| Formula | Symmetry | Functional | Result |
|---|---|---|---|
| tetragonal ScRh2PdB | #123 | r2SCAN | unscreened plasma energy of free electrons 1.53 eV; least unscreened plasma energy over polarisations 1.03 eV; lowest plasmon 13.90 eV; sunlight absorbed by an opaque piece 43 %; daylight through a 10 nm film 14 %; width of hyperbolic range 0.00 eV |
| tetragonal Y4MgTe5 | #87 | r2SCAN+rVV10 | unscreened plasma energy of free electrons 3.58 eV; least unscreened plasma energy over polarisations 3.01 eV; lowest plasmon 2.07 eV; width of clear window above plasmon 0.00 eV; plasmonic quality −ε1/ε2 at 633 nm 0.31; sunlight absorbed by an opaque piece 51 % |
| La2Pd3ZnSb4 | P-4m2 | r2SCAN | unscreened plasma energy of free electrons 3.08 eV; least unscreened plasma energy over polarisations 1.48 eV; lowest plasmon 13.42 eV; sunlight absorbed by an opaque piece 47 %; daylight through a 10 nm film 24 %; width of hyperbolic range 0.00 eV |
| orthorhombic LaRh | #63 | r2SCAN | unscreened plasma energy of free electrons 3.08 eV; least unscreened plasma energy over polarisations 2.46 eV; lowest plasmon 10.70 eV; sunlight absorbed by an opaque piece 42 %; daylight through a 10 nm film 18 %; width of hyperbolic range 0.00 eV |
| tetragonal Sr5ZnIn4 | #123 | r2SCAN | unscreened plasma energy of free electrons 4.94 eV; least unscreened plasma energy over polarisations 4.24 eV; lowest plasmon 10.05 eV; plasmonic quality −ε1/ε2 at 633 nm 0.63; sunlight absorbed by an opaque piece 33 %; daylight through a 10 nm film 37 % |
| tetragonal Ca2YPt2 | #127 | r2SCAN | unscreened plasma energy of free electrons 2.88 eV; least unscreened plasma energy over polarisations 2.53 eV; lowest plasmon 9.36 eV; plasmonic quality −ε1/ε2 at 633 nm 0.12; sunlight absorbed by an opaque piece 46 %; daylight through a 10 nm film 33 % |
| hexagonal Y2Au3Al6 | #189 | r2SCAN | unscreened plasma energy of free electrons 3.91 eV; least unscreened plasma energy over polarisations 3.39 eV; lowest plasmon 14.52 eV; sunlight absorbed by an opaque piece 43 %; daylight through a 10 nm film 25 %; width of hyperbolic range 0.00 eV |
| LaZnGeO | P4/nmm | r2SCAN | unscreened plasma energy of free electrons 3.91 eV; least unscreened plasma energy over polarisations 1.08 eV; lowest plasmon 1.63 eV; width of clear window above plasmon 0.72 eV; sunlight absorbed by an opaque piece 56 %; daylight through a 10 nm film 60 % |